DFT results

[PBEsol ΔSCF on r2SCAN+rVV10 geometries] Ru(0001) with 1 ML of H in fcc sites, surface Ru atom (bonded to 2 H and 9 Ru, and to N of the adsorbate; 0.1 Å above the adsorbate-free surface's top heavy atom; one of 3 alike) beside adsorbed atomic N, coverage 0.99 per nm² (remark: at best metastable, as a reacted form is lower; a bond of the surface opens): Ru 3d5/2 core-electron binding energy (CEBE) from EF on a scale anchored to one measured line = 279.91 eV, EB(Ru 3d5/2) − EB(substrate Ru 3d5/2) = -0.08 eV